| Formula | Space group | System | Theory | Remark | Substitution energy [eV] |
|---|---|---|---|---|---|
| Ag6Zn6Sn | C2/m | cadmium at the silver position (site 3 of 3), 1 in 12 | MACE-MPA-0 (machine-learned potential) | - | 0.07 |
| Hf3Zr3Co4Si6 | Amm2 | gold at the cobalt position (site 2 of 2), 1 in 12 | r²SCAN | - | 0.79 |
| Mg2SeI2 | - | antimony at the selenium position in a sheet, 1 in 7 | WC | doubtful: it includes the strain energy of another functional's geometry | 3.15 |
| Ga5AlAs2Sb4 | Pmm2 | Sn substituting for Sb (site 4 of 4), 1 in 8 | vdW-DF | doubtful: it includes the strain energy of another functional's geometry | 0.79 |